First-principles data

r²SCAN gives an O atom (bonded to 1 In, 1 Ga and 1 Zn; 2.51 Å from the defect) at an O vacancy holding one H (charge +1; as H on metal; the missing O was bonded to 3 Ga; nearest metals Ga at 1.7 Å, Ga at 1.9 Å, Ga at 2.0 Å, Zn at 3.5 Å and Zn at 3.5 Å) in amorphous In-Ga-Zn oxide (In:Ga:Zn = 1:3:2) (remark: such values missed their lab check; a learned potential made the glass) a ¹⁷O quadrupole coupling constant (C_Q) of 5.68 MHz and an EFG asymmetry parameter η of 0.68.
ωB97X-D3(BJ) gives gaseous TaCl(OH)⁺ (triplet, cation of: chloro(hydroxo)tantalum) a distance between the tantalum and chlorine atoms of 2.217 angstrom, a distance between the tantalum and oxygen atoms of 1.809 angstrom and a chlorine–tantalum–oxygen angle of 126 °.
r2SCAN+rVV10 predicts that coherently strained Au on Zn(0001) (1 monolayer) has a work function of 4.94 eV, a shortest interfacial bond length to substrate Zn of 2.82 angstrom, a net Bader charge per atom of the first layer of -0.09 e, a magnitude of the Hirshfeld spin population N↑ − N↓ per atom in the top layer of 0.00 Bohr magnetons and an εd − EF (top layer) of -4.46 eV.
HSE06 (relaxed in HSE06) gives O interstitial in amorphous In-Ga-Zn-O (In:Ga:Zn = 4:2:3) (remark: a learned potential made the glass; not checked against measurements, and a related check on crystals missed) a transition energy E(0/-2), standard deviation over sites of 0.28 eV, a transition energy E(0/-1), standard deviation over sites of 0.46 eV, a transition energy E(-1/-2), standard deviation over sites of 0.25 eV, a standard deviation σ of the site-resolved (0/-2) charge-state transition levels referenced to the valence-band maximum of 0.26 eV, a standard deviation σ of the site-resolved (0/-1) charge-state transition levels referenced to the valence-band maximum of 0.42 eV and a standard deviation σ of the site-resolved (-1/-2) charge-state transition levels referenced to the valence-band maximum of 0.27 eV.